First-principles data

crystal  symmetry  functional  result
LaCuS₂  P2₁/c  r²SCAN  calculated minimum direct energy gap 1.53 eV
Hf2TiO6  P21/c  r2SCAN0  calculated minimum direct energy gap 6.08 eV; calculated fundamental gap including spin–orbit effects 6.06 eV; density ρ 8.41 g/cm³; E_hull (compound itself excluded from the hull) 38 meV per atom